DFT results

DFT (r2SCAN) predicts that FeZn (P4/mmm) (remark: metallic, and in good metals electrons carry most of the heat) has a B/G of 2.50, a speed of sound (longitudinal) of 5.15 km s⁻¹, a transverse elastic wave velocity v_t of 2.63 km s⁻¹, an average sound speed v_avg of 2.95 km s⁻¹, a T_D of 378 K and a glass limit of κ_lat of 1.1 W m⁻¹ K⁻¹.